First-principles data

- Au5Pd in R32: r2SCAN meta-GGA average volume per atom 17.1 Å^3/atom
- SrCaAu2P2 in P-3m1, #164: PET-OMAD-S (machine-learned potential) (remark: without LO-TO splitting) top zone-centre optical mode 248 cm⁻¹
- Cu2InGaS4 in I-42m, #121: HSE06 hybrid DFT average volume per atom 20.2 Å^3/atom
- TiRh2Ge2 in I4/mmm, #139: HSE06 hybrid DFT (remark: without LO-TO splitting) top zone-centre optical mode 348 cm⁻¹
- LiNbRhGa in F-43m, #216: PET-MAD-S 1.6+D3(BJ) (machine-learned potential) compression modulus 160 GPa
- GeSi3C3Sn in Cm, #8: HSEsol electron effective mass m* 0.22 m_0
- 2H-WTe2 in P63/mmc, -1.6% uniaxial strain along [0001]: r2SCAN+rVV10 strain energy 0.963 meV atom⁻¹, uniaxial stress (+ tensile, − compressive) -0.784 GPa
- MgCd2S3 in P-3m1, #164: WC calculated energy band gap 0.77 eV
- Cs2KCuF6 in Fm-3m, -0.8% biaxial strain in the (111) plane: MACE-MPA-0 (machine-learned potential) (remark: without LO-TO splitting) top zone-centre optical mode 451 cm⁻¹
- Mg3HgSe4 in Pm-3m, #221: r2SCAN meta-GGA ρ_calc 5.685 g/cm3, mean distance to the closest neighbouring atom 2.781 Å, length of lattice vector a 5.563 Å, average distance d_avg from Mg to the 6 nearest atoms 2.781 Å, average distance d_avg from Hg to the 6 nearest atoms 2.781 Å
- Ba6NaCd2In3 in Immm, #71: DFT (PBEsol) calculated energy band gap 0.00 eV
- LiRhS2 in P-3m1, #164: PET-MAD-S 1.6 (machine-learned potential) average volume per atom 15.7 Å^3/atom